Calculated properties

| Formula | Symmetry | Theory | Mean distance from Ba to its 9 nearest neighbours [Å] |
|---|---|---|---|
| Ba4Mg2P3Cl3 | C2/m, no. 12 | PBEsol | 3.411 |